Calculated properties

Task: estimate the PET-MAD-S 1.6 (machine-learned potential) result for a (0001)-oriented surface of Pt7Au2 [P-31m, trigonal] (6.9 Å thick film).
Answer: surface energy per unit area 1.6 J/m2

Task: estimate the EAM (force field) result for a (100)-oriented surface of Ta3W2Mo [P2/m, monoclinic] (8.4 Å thick film).
Answer: surface energy per unit area 2.9 J/m2

Q: What does HISS+SOC give for a (11-20)-oriented surface of HfZrB4 [P6/mmm, hexagonal] (7.9 Å thick film) (remark: doubtful: it includes the strain energy of another functional's geometry)?
A: The surface energy per unit area is 4.0 J/m2.

Q: What does HSE06 hybrid DFT give for a (100)-oriented surface of IrIn2 [I4/mcm, tetragonal] (12.8 Å thick film) (remark: doubtful: it includes the strain energy of another functional's geometry)?
A: The surface energy per unit area is 1.2 J/m2.

Q: What does DFT (PBEsol) give for a (110)-oriented surface of Cs3H2F [I4/mmm, tetragonal] (6.1 Å thick film)?
A: The surface energy per unit area is 0.1 J/m2.

Q: What does r2SCAN+D3(BJ)-ATM give for the (100) surface of MgLaNO [Pca21] (11.4 Å film)?
A: The surface energy per unit area is 1.0 J/m2.

Task: estimate the rMS-RPBEl result for a (110)-oriented surface of Ti3PdNi2 [P4/mmm, tetragonal] (7.9 Å thick film) (remark: doubtful: it includes the strain energy of another functional's geometry).
Answer: surface energy per unit area 1.7 J/m2

Q: What does DFT-LDA give for a (001)-oriented surface of Co2PdNi6 [C2/m, monoclinic] (7.1 Å thick film) (remark: doubtful: it includes the strain energy of another functional's geometry)?
A: The surface energy per unit area is 3.6 J/m2.

Task: estimate the DFT (PBEsol) result for a (10-11)-oriented surface of YSi2 [P6/mmm, hexagonal] (13.1 Å thick film).
Answer: surface energy per unit area 0.8 J/m2

Task: estimate the DFT (PBEsol) result for a (11-20)-oriented surface of Ti3Ru4Zn [R-3m, rhombohedral] (10.7 Å thick film).
Answer: surface energy per unit area 2.6 J/m2

Q: What does DFT (PBEsol) give for a (100)-oriented surface of Hg3ZnSe4 [I-42m, tetragonal] (12.0 Å thick film)?
A: The surface energy per unit area is 0.5 J/m2.

Task: estimate the WC result for a (110)-oriented surface of VW2Ge3Si3 [I4mm, tetragonal] (9.1 Å thick film) (remark: doubtful: it includes the strain energy of another functional's geometry).
Answer: surface energy per unit area 2.2 J/m2